AgMnInTe3 (P1, no. 1) was studied in DFT (PBEsol), where its volume equals 31.6 Å³ per atom.